DFT results

HfZr3Ni2 (P4mm, No. 99) / AM05 / ΔE_f -0.28 eV/atom
Ba2N2H (C2/c, No. 15) / r²SCAN / ΔE_f -0.68 eV/atom
TiPtCuZn (I-4m2, No. 119) / mBEEF (remark: doubtful: it includes the strain energy of another functional's geometry) / ΔE_f -0.59 eV/atom
delafossite YCuO2 (R-3m) / r²SCAN / ΔE_f -2.64 eV/atom
Sc3TaN4 (Cmmm) / optB88-vdW / ΔE_f -2.02 eV/atom
Ir5Al3 (Cmmm, No. 65) / optB86b-vdW (remark: doubtful: it includes the strain energy of another functional's geometry) / ΔE_f -0.58 eV/atom
Cd3Hg2S2Te3 (Imm2) / r²SCAN / ΔE_f -0.47 eV/atom
ZrRhPdAg (Pmmm, No. 47) / r²SCAN / ΔE_f -0.59 eV/atom
Ti6AgAl (P-6m2, No. 187) / r2SCAN+SOC / ΔE_f -0.08 eV/atom
V2MoTe6 (C2/m, No. 12) / MACE-MPA-0 (machine-learned potential) (remark: doubtful: it includes the strain energy of another functional's geometry) / ΔE_f -0.32 eV/atom
SrAl2Y (Fm-3m, No. 225) / WC / ΔE_f -0.24 eV/atom
Ag5In (P-62m, No. 189) / optB88-vdW (remark: doubtful: it includes the strain energy of another functional's geometry) / ΔE_f -0.02 eV/atom
RbLi2H3 (Immm, No. 71) / PET-MAD-S 1.6 (machine-learned potential) / ΔE_f -0.36 eV/atom
Ti3C2Ge (P63/mmc, No. 194) / r2SCAN+rVV10 / ΔE_f -1.01 eV/atom
Sr2MgBN3 (P4/mmm, No. 123) / PET-OMAD-S (machine-learned potential) / ΔE_f -0.87 eV/atom
InGa3AlSb5 (Imm2) / r²SCAN / ΔE_f -0.23 eV/atom